At the HSE06 on r²SCAN geometries level, an In atom (bonded to 6 O; 3.65 Å from the defect) at interstitial H (charge -1; as a hydroxyl; nearest metals Zn at 2.3 Å, Zn at 2.5 Å, In at 2.6 Å, In at 2.6 Å and In at 2.8 Å) in amorphous In-Zn oxide (In:Zn = 1:2) (remark: such values missed their lab check, which had only other elements; a learned potential made the glass; it may ionize in a larger cell; metals trap two of the electrons, and in HSE06 such forms are almost never as stable as charge +1; includes a lasting rearrangement of the glass) shows a quadrupole coupling constant C_Q of ¹¹⁵In of 108 MHz.
At the LAK on r²SCAN geometries level, an In atom (bonded to 6 O; 2.57 Å from the defect) at interstitial H (charge -1; as a hydroxyl; nearest metals In at 2.5 Å, In at 2.6 Å, In at 2.6 Å, In at 2.8 Å and In at 2.9 Å) in amorphous In-Zn oxide (In:Zn = 5:1) (remark: such values missed their lab check, which had only other elements; a learned potential made the glass; it may ionize in a larger cell; metals trap two of the electrons, and in HSE06 such forms are almost never as stable as charge +1) shows a quadrupole coupling constant C_Q of ¹¹⁵In of 238 MHz.
At the r2SCAN level, an In atom (neighbours O at 2.11, 2.20, 2.20 and 2.23 Å; H at 1.80 Å; nearest metal In at 3.14 Å; 1.8 Å from the defect) at an O vacancy holding one H (charge +1; as H on metal; the missing O was bonded to 3 In and 1 Zn; nearest metals In at 2.3 Å, In at 2.4 Å, In at 2.4 Å, Zn at 2.7 Å and In at 2.9 Å) in amorphous In-Zn oxide (In:Zn = 2:1) (remark: such values missed their lab check, which had only other elements; a learned potential made the glass; the structure isn't a minimum in HSE06; includes a lasting rearrangement of the glass) shows a quadrupole coupling constant C_Q of ¹¹⁵In of -233 MHz and a η (EFG) of 0.31.
At the r2SCAN level, an In atom (bonded to 6 O; 2.95 Å from the defect) at interstitial H (charge +1; as a hydroxyl; nearest metals Ga at 2.3 Å, In at 2.4 Å, In at 2.6 Å, Ga at 2.7 Å and In at 2.9 Å) in a-InGaO (In:Ga = 1:2) (remark: such values missed their lab check, which had only other elements; a learned potential made the glass) shows a quadrupole coupling constant C_Q of ¹¹⁵In of 215 MHz and a η (EFG) of 0.33.
According to HSE06 on r²SCAN geometries, an In atom (bonded to 6 O at 2.15 to 2.64 Å) in a-InGaO (In:Ga = 3:1) (melt-quench model no. 5, without defects) (remark: such values missed their lab check, which had only other elements; a learned potential made the glass) has a quadrupole coupling constant C_Q of ¹¹⁵In of 266 MHz.
At the r2SCAN level, an In atom (bonded to 6 O at 2.09 to 2.39 Å) in amorphous In-Ga-Zn oxide (In:Ga:Zn = 2:1:3) (defect-free, quenched sample 3) (remark: such values missed their lab check, which had only other elements; a learned potential made the glass) shows a quadrupole coupling constant C_Q of ¹¹⁵In of -199 MHz and a η (EFG) of 0.77.
According to HSE06 on r²SCAN geometries, an In atom (bonded to 5 O; to 6 O without the defect; 2.57 Å from the defect) at an O vacancy holding one H (charge +1; as H on metal; the missing O was bonded to 2 In and 2 Ga; nearest metals Ga at 1.8 Å, Ga at 2.1 Å, In at 2.5 Å, In at 2.6 Å and In at 3.6 Å) in amorphous oxide with a metal composition of In:Ga:Zn = 3:2:1 (remark: such values missed their lab check, which had only other elements; a learned potential made the glass) has a quadrupole coupling constant C_Q of ¹¹⁵In of 370 MHz.
According to r2SCAN, an In atom (bonded to 6 O at 2.11 to 2.29 Å) in a-InGaO (In:Ga = 2:1) (melt-quench model no. 6, without defects) (remark: such values missed their lab check, which had only other elements; a learned potential made the glass) has a quadrupole coupling constant C_Q of ¹¹⁵In of -205 MHz and a η (EFG) of 0.50.
At the r2SCAN level, an In atom (bonded to 5 O at 2.08 to 2.27 Å) in amorphous oxide with a metal composition of In:Ga:Zn = 1:4:1 (melt-quench model no. 5, without defects) (remark: such values missed their lab check, which had only other elements; a learned potential made the glass; the sign means little, as η is near 1) shows a quadrupole coupling constant C_Q of ¹¹⁵In of -162 MHz and a η (EFG) of 0.96.
According to r2SCAN, an In atom (bonded to 6 O; 3.60 Å from the defect) at an O vacancy (charge +2; the missing O was bonded to 2 In and 2 Zn; nearest metals In at 2.2 Å, Zn at 2.3 Å, Zn at 2.5 Å, In at 2.7 Å and Zn at 2.9 Å) in a-InZnO (In:Zn = 1:1) (remark: such values missed their lab check, which had only other elements; a learned potential made the glass; includes a lasting rearrangement of the glass) has a quadrupole coupling constant C_Q of ¹¹⁵In of -187 MHz and a η (EFG) of 0.78.
At the LAK on r²SCAN geometries level, an In atom (bonded to 5 O; 3.87 Å from the defect) at an O vacancy with one H 2.2 Å away (charge -1; as H on metal; the missing O was bonded to 2 In and 1 Ga; the metals nearest to the vacant site are In at 1.4 Å, In at 1.9 Å, Ga at 2.9 Å, Zn at 3.0 Å and Ga at 3.1 Å) in low-density a-InGaZnO4 (ρ = 5.53 g/cm³) (remark: such values missed their lab check, which had only other elements; a learned potential made the glass; it may ionize in a larger cell; metals trap two of the electrons, and in HSE06 such forms are almost never as stable as charge +1) shows a quadrupole coupling constant C_Q of ¹¹⁵In of -245 MHz.
According to LAK on r²SCAN geometries, an In atom (neighbours O at 1.99, 2.05, 2.06 and 2.07 Å; nearest metal Zn at 3.15 Å; 2.17 Å from the defect) at an O vacancy (charge +2; the missing O was bonded to 4 In; nearest metals In at 2.0 Å, In at 2.2 Å, In at 2.3 Å, In at 2.3 Å and Ga at 3.4 Å) in amorphous In-Ga-Zn oxide (In:Ga:Zn = 10:1:1) (remark: such values missed their lab check, which had only other elements; a learned potential made the glass) has a quadrupole coupling constant C_Q of ¹¹⁵In of -282 MHz and a η (EFG) of 0.65.
According to LAK on r²SCAN geometries, an In atom (bonded to 5 O; 2.80 Å from the defect) at interstitial H (charge -1; as a hydroxyl; nearest metals In at 2.3 Å, In at 2.7 Å, In at 2.7 Å, In at 2.8 Å and In at 3.1 Å) in amorphous In2O3 (remark: such values missed their lab check, which had only other elements; a learned potential made the glass; it may ionize in a larger cell; metals trap two of the electrons, and in HSE06 such forms are almost never as stable as charge +1; includes a lasting rearrangement of the glass) has a quadrupole coupling constant C_Q of ¹¹⁵In of 162 MHz.
At the LAK on r²SCAN geometries level, an In atom (bonded to 5 O; 3.39 Å from the defect) at interstitial H (charge +1; as a hydroxyl; nearest metals Zn at 2.3 Å, Ga at 2.5 Å, In at 2.6 Å, In at 3.4 Å and In at 3.4 Å) in amorphous In-Ga-Zn oxide (In:Ga:Zn = 4:1:1) (remark: such values missed their lab check, which had only other elements; a learned potential made the glass; includes a lasting rearrangement of the glass) shows a quadrupole coupling constant C_Q of ¹¹⁵In of 164 MHz.
According to HSE06 on r²SCAN geometries, an In atom (bonded to 6 O; 3.12 Å from the defect) at an O vacancy holding two H (charge 0; as two H on metals; the missing O was bonded to 1 In and 2 Ga; nearest metals Ga at 2.0 Å, Ga at 2.2 Å, In at 2.7 Å, In at 3.4 Å and In at 3.6 Å) in amorphous oxide with a metal composition of In:Ga:Zn = 3:1:1 (remark: such values missed their lab check, which had only other elements; a learned potential made the glass) has a quadrupole coupling constant C_Q of ¹¹⁵In of 273 MHz.
According to r2SCAN, an In atom (bonded to 6 O; 3.81 Å from the defect) at interstitial H (charge +1; as a hydroxyl; nearest metals In at 2.5 Å, Ga at 2.5 Å, In at 2.6 Å, In at 2.7 Å and Zn at 2.8 Å) in amorphous oxide with a metal composition of In:Ga:Zn = 3:1:2 (remark: such values missed their lab check, which had only other elements; a learned potential made the glass) has a quadrupole coupling constant C_Q of ¹¹⁵In of 276 MHz and a η (EFG) of 0.86.
According to HSE06 on r²SCAN geometries, an In atom (bonded to 7 O; 3.95 Å from the defect) at an O vacancy with one H 2.5 Å away (charge -1; as H on metal; the missing O was bonded to 3 In; the metals nearest to the vacant site are In at 1.9 Å, In at 2.2 Å, In at 2.4 Å, In at 2.5 Å and Ga at 3.6 Å) in amorphous oxide with a metal composition of In:Ga:Zn = 5:1:6 (remark: such values missed their lab check, which had only other elements; a learned potential made the glass; it may ionize in a larger cell; metals trap two of the electrons, and in HSE06 such forms are almost never as stable as charge +1; includes a lasting rearrangement of the glass) has a quadrupole coupling constant C_Q of ¹¹⁵In of -183 MHz.
At the HSE06 on r²SCAN geometries level, an In atom (bonded to 5 O; to 6 O without the defect; 3.14 Å from the defect) at an O vacancy holding two H (charge 0; as two H on metals; the missing O was bonded to 3 Ga; nearest metals Ga at 1.9 Å, Ga at 1.9 Å, Ga at 2.1 Å, Ga at 3.1 Å and Ga at 3.6 Å) in a-InGaO (In:Ga = 1:5) (remark: such values missed their lab check, which had only other elements; a learned potential made the glass) shows a quadrupole coupling constant C_Q of ¹¹⁵In of -292 MHz.
According to HSE06 on r²SCAN geometries, an In atom (with a share of the trapped electrons; neighbours O at 2.10, 2.14, 2.15 and 2.24 Å; nearest metal Zn at 2.85 Å; 4.5 Å from the defect) at interstitial H (charge -1; as a hydroxyl; nearest metals In at 2.6 Å, Zn at 2.6 Å, Zn at 2.6 Å, In at 2.7 Å and In at 2.8 Å) in amorphous oxide with a metal composition of In:Ga:Zn = 2:1:2 (remark: such values missed their lab check, which had only other elements; a learned potential made the glass; it may ionize in a larger cell; metals trap two of the electrons, and in HSE06 such forms are almost never as stable as charge +1) has a quadrupole coupling constant C_Q of ¹¹⁵In of 262 MHz and a η (EFG) of 0.66.
At the r2SCAN level, an In atom (neighbours O at 2.08, 2.12, 2.15 and 2.30 Å; H at 1.82 Å; nearest metal Ga at 3.18 Å; 1.82 Å from the defect) at an O vacancy holding two H (charge 0; as two H on metals; the missing O was bonded to 2 In and 2 Ga; nearest metals Ga at 2.2 Å, In at 2.3 Å, In at 2.4 Å, Ga at 2.5 Å and In at 3.4 Å) in amorphous oxide with a metal composition of In:Ga:Zn = 2:3:1 (remark: such values missed their lab check, which had only other elements; a learned potential made the glass) shows a quadrupole coupling constant C_Q of ¹¹⁵In of 136 MHz and a η (EFG) of 0.45.
According to LAK on r²SCAN geometries, an In atom (bonded to 6 O; 3.91 Å from the defect) at interstitial H (charge -1; as H on metal; nearest metals Zn at 1.7 Å, Zn at 1.7 Å, Zn at 2.9 Å, Zn at 3.1 Å and Zn at 3.2 Å) in a-InZnO (In:Zn = 1:5) (remark: such values missed their lab check, which had only other elements; a learned potential made the glass; usually not the lowest form at this charge) has a quadrupole coupling constant C_Q of ¹¹⁵In of 141 MHz.